r2SCAN run on NiCu2O4 (I41/a) finished: mean atomic volume = 9.5 Å^3/atom
LDA run on TaSbI (P3m1, trigonal), at the lattice parameters of TaAsI finished: computed band gap Eg = 0.00 eV
PBE run on SrNi2GaSi (I4mm, tetragonal) finished: ρ_calc = 5.633 g/cm3, mean nearest-neighbor separation = 2.511 Å, lattice parameter a = 4.166 Å, unit cell dimension c = 10.29 Å, average nearest-neighbor distance at the 22-coordinate Sr site = 3.492 Å
WC run on Hg2SnSe2Te (P3m1), at 1.5 GPa (remark: doubtful) finished: density of states N(E) averaged over approximately EF ± 0.2 eV = 0.180 states/eV per atom
PBEsol run on Ga5P2AsSb2 (Cm, monoclinic), -4.5% uniaxial strain parallel to [001] finished: mean atomic volume = 23.1 Å^3/atom
PBE run on InGaAlP3 (Imm2, orthorhombic), +2% equibiaxial strain in (001), other strain components zero finished: mean nearest-neighbor separation = 2.455 Å, shortest Al nearest-neighbour distance = 2.424 Å, longest Al–neighbour distance in the first coordination sphere = 2.433 Å
PET-OMat-S (machine-learned potential) run on Si3V2CN4 (R-3m, rhombohedral) finished: lowest zone-center optical phonon frequency (negative if imaginary) = -109.9 cm-1
WC run on NiO (R-3m, rhombohedral), +3% equibiaxial strain in (11-20) (remark: doubtful) finished: electron effective mass m* = 0.98 mₑ
SevenNet-0 (machine-learned potential) run on Sr2BiTaO6 (Amm2), -1% biaxial strain in the (010) plane finished: strain energy Es = 0.842 meV atom⁻¹, mean in-plane normal stress in the tension-positive convention = -0.779 GPa
PBE+D3(BJ) run on ordered P2S1.5Se1.5 (Cm, monoclinic), +2.4% equibiaxial strain in (001) finished: computed band gap Eg = 0.00 eV
MACE-MPA-0 (machine-learned potential) run on ordered Ga0.625Al0.375N (Cm, monoclinic), +2.4% equibiaxial strain in (001) finished: strain energy Es = 15.92 meV atom⁻¹, mean in-plane normal stress in the tension-positive convention = 9.137 GPa
AM05 run on Ba2SiNbS6 (P-3m1, trigonal) finished: density of states N(E) averaged over approximately EF ± 0.2 eV = 0.325 states/eV per atom
LDA run on Zr2CS MAX phase (P63/mmc), +1.2% biaxial strain in the (11-20) plane finished: density of states N(E) averaged over approximately EF ± 0.2 eV = 0.203 states/eV per atom
PBE+U run on NiHf2O5 (Cmcm, orthorhombic) finished: total magnetic moment per atom = 0.00 μ_B/atom
PBEsol run on InAlO3 (Pm-3m) finished: Poisson's ratio (Voigt–Reuss–Hill average) = 0.302, longitudinal sound speed in the polycrystalline material = 7.050 km/s, polycrystalline shear wave velocity = 3.757 km/s, elastic Debye temperature θD = 581.0 K
HSE03 run on epsilon-FeSi (P213, cubic), -0.8% uniaxial strain parallel to [111] (remark: doubtful: the step to a band edge, which was taken from another method's bands, may not hold here) finished: computed band gap Eg = 1.21 eV [measured: unstrained FeSi (cubic, P213): band gap = 0.06 eV (approximate, below 100 K; gap closes at higher temperature)]
PBEsol run on PbRuAs2 (R3m, rhombohedral), at a pressure of 4 GPa finished: density of states N(E) averaged over approximately EF ± 0.2 eV = 0.752 states/eV per atom, Fermi-surface average of vF = 4.098 10⁵ m/s
PBEsol run on BaLiTeF (P4/nmm) finished: mean atomic volume = 23.8 Å^3/atom
LDA run on SnBiSbTe4 (I-4m2) finished: formation energy from the elements = -0.06 eV atom⁻¹
HSE06@PBE run on Cs2AgYCl6 (Fm-3m, cubic) finished: computed band gap Eg = 5.48 eV
PBEsol run on Ge2Bi2Te5 (Cm, monoclinic) finished: mean atomic volume = 31.3 Å^3/atom
HSE06 run on LaTaO4 (P-4m2, tetragonal) finished: computed band gap Eg = 3.49 eV
LDA run on SnGeSb2Te5 (Cm, monoclinic), -1% equibiaxial strain in (010) finished: mean atomic volume = 30.3 Å^3/atom
PBE run on TiW (Pm-3m, cubic) finished: density of states N(E) averaged over approximately EF ± 0.2 eV = 1.687 states/eV per atom, Fermi-surface average of vF = 4.422 10⁵ m/s
PBE run on LiInIr4O8 (F-43m, cubic), +2% equibiaxial strain in (001) finished: density of states N(E) averaged over approximately EF ± 0.4 eV = 0.352 states/eV per atom, strain energy Es = 4.455 meV atom⁻¹, mean in-plane normal stress in the tension-positive convention = 2.880 GPa
PBE+D3(BJ) run on VAsO5 (P-1, triclinic), +3% equibiaxial strain in (001), other strain components zero (remark: doubtful) finished: hole conductivity effective mass (directional harmonic mean) = 7.888 mₑ
PET-OMat-S (machine-learned potential) run on PtPdSi2 (P21/m, monoclinic), -1% uniaxial strain parallel to [100] finished: mean atomic volume = 15.2 Å^3/atom
r2SCAN run on SrCrSi3O9 (Cc, monoclinic) finished: computed E_CBM − E_VBM over the mesh k-points only (may exceed the true Eg, taken as 0 if below 0.1 eV) = 0.39 eV
CHGNet 0.3.0 (machine-learned potential) run on ScIn2GaN4 (P3m1), +2.4% biaxial strain in the (0001) plane, other dimensions held finished: strain energy Es = 12.69 meV atom⁻¹, mean in-plane normal stress in the tension-positive convention = 5.551 GPa
PET-OMAD-S (machine-learned potential) run on ordered Ge0.2Si0.8 (R-3m, rhombohedral) finished: formation energy from the elements = 0.01 eV atom⁻¹
PBEsol run on MoReS6 (P4/m, tetragonal) finished: bulk modulus K = 125 GPa
PBEsol run on Ni3Ag2Cu3Pd4 (P3m1) finished: ρ_calc = 10.56 g/cm3, mean nearest-neighbor separation = 2.491 Å, lattice parameter a = 4.193 Å, unit cell dimension c = 10.41 Å, Pd-site bond distance averaged over the first neighbor shell = 2.738 Å